First-principles data

Compound  Case  Functional  Remark  Length of the I-Ni bond to the substrate [Å]  Length of the I-Al bond to the substrate [Å]  Vertical distance above the highest heavy atom of the adsorbate-free surface [Å]
clean (110)-oriented NiAl surface  I atom (bonded to 2 Ni and Al of the surface) of reacted HI (split into I (on Al and Ni) and H (on Ni)), coverage 1.08 per nm²  r2SCAN+rVV10  other products may be lower  2.66  2.89  2.1